Calculated properties

At the DFT-PBE level, HfN₂W (space group P-6m2, No. 187) shows a formation energy of -0.78 eV/atom.